DFT results

hexagonal K4Na2SbBi [P-6m2, hexagonal] by r²SCAN => elastic constant C13 6.18 GPa, elastic constant C33 28.38 GPa, elastic constant C44 7.97 GPa, Poisson's ratio (Hill average) 0.224, longitudinal speed of sound in a polycrystal 3.153 km/s, transverse speed of sound in a polycrystal 1.880 km/s
tetragonal Ti2Ir2Co2CdGa [P-4m2, tetragonal], lattice parameters set to Ti2Ir2Co2ZnGa values by GGA-PBEsol => elastic constant C13 261.7 GPa, elastic constant C33 293.0 GPa, elastic constant C44 127.2 GPa, largest spin moment on one atom 0.557 μB, Poisson's ratio (Hill average) 0.414, longitudinal speed of sound in a polycrystal 5.193 km/s